Simulation summary

Compound & Case & Theory & Remark & Result \\
\hline
elementary step BH$_{2}$OC(CH$_{3}$)(CHC(CH$_{3}$)(O))(ads) → acac(ads) + BH$_{2}$(ads) on the Rh(100) surface & acac: acetylacetonate & harmonic transition-state theory on RPBE//rev-vdW-DF2 & further bonds break past the saddle & log10(k$_{rev}$/s⁻¹) at 300 °C, per site at unit coverages 0.6; common logarithm of the reaction probability per molecule striking the surface from the gas at 300 °C -10.3 \\
the reaction Co(PF2)(PF3)* → Co(PF2)* + PF3* on Al/Co-terminated CoAl(110) & - & harmonic transition-state theory on optB88-vdW//rev-vdW-DF2 & the same calculation in rev-vdW-DF2 missed its lab check on barriers; a ligand is bound by another atom than usual; the saddle has no imaginary mode on a rigid slab; an earlier saddle may be higher & log10(k$_{rev}$/s⁻¹) at 300 °C, per site at unit coverages 10.5 \\
reaction Ni(EtCp)* + O* → Ni(cyclo[C(CHCH3)CHCHCHCH])* + OH* on Ni(111) & - & harmonic transition-state theory on optB88-vdW//rev-vdW-DF2 & the same calculation in rev-vdW-DF2 missed its lab check on barriers; an adsorbate's ring lies on the surface, and has nearly left its metal; the barrier may be too low, as DFT didn't follow the whole path & log10(k$_{rev}$/s⁻¹) at 300 °C, per site at unit coverages 8.5 \\
reaction Si$_{2}$H$_{6}$* → SiH$_{3}$SiH$_{2}$* + H* on Ru/Si-terminated CsCl-type RuSi(110) precovered with 7.2 Cl per nm² & 0.97 nm² of surface per periodic cell & harmonic transition-state theory on r²SCAN+rVV10//rev-vdW-DF2 & the same calculation in rev-vdW-DF2 missed its lab check on clean surfaces' barriers; the surface itself rearranges; an adsorbate has partly split; the layer rearranges into a higher form than its reference, and a lower one may exist & log10(k$_{rev}$/s⁻¹) at 300 °C, per site at unit coverages 8.5 \\
Si$_{2}$Cl$_{6}$_ad → 2 SiCl$_{3}$_ad on Co/Si-terminated CoSi$_{2}$(110) & - & harmonic transition-state theory on RPBE//rev-vdW-DF2 & DFT didn't follow the whole path & log10(k$_{rev}$/s⁻¹) at 300 °C, per site at unit coverages -4.8; common logarithm of the reaction probability per molecule striking the surface from the gas at 300 °C -16.6 \\
the reaction CHC* → C2* + H* on Al/Rh-terminated RhAl(110) precovered with 15.8 Al per nm² & 1.01 nm² cell & harmonic transition-state theory on RPBE//rev-vdW-DF2 & the surface itself rearranges & log10(k$_{rev}$/s⁻¹) at 300 °C, per site at unit coverages 2.8 \\
Ru(C$_{6}$H$_{6}$)(chd)* to Ru(cyclo[CCHCHCHCHCH])(chd)* + H* conversion on the (0001) surface of ruthenium precovered with 3.8 CO per nm² & 1.59 nm² cell, chd: 1,3-cyclohexadiene & harmonic transition-state theory on r²SCAN+rVV10//rev-vdW-DF2 & the same calculation in rev-vdW-DF2 missed its lab check on clean surfaces' barriers; an adsorbate's ring lies on the surface, and has nearly left its metal & log10(k$_{rev}$/s⁻¹) at 300 °C, per site at unit coverages -16.3 \\
surface reaction HCOOH_ads → COOH_ads + H_ads on Mo(321) with 10.8 × 10¹⁴ cm⁻² of preadsorbed F & 1.11 nm² of surface per periodic cell & harmonic transition-state theory on r²SCAN+rVV10//rev-vdW-DF2 & the same calculation in rev-vdW-DF2 missed its lab check on clean surfaces' barriers; the layer rearranges into a higher form than its reference, and a lower one may exist & log10(k$_{rev}$/s⁻¹) at 300 °C, per site at unit coverages 6.8 \\